Computed values

According to HSE06 at r2SCAN's lattice, Ga-site B adjacent to Be at an interstitial site (B_Ga–Beᵢ) in gallium nitride (defect charge +2, Cs point symmetry) has a bond length B-N (the shortest at the defect) of 1.460 Å and a bond length Be-N (the shortest at the defect) of 1.649 Å.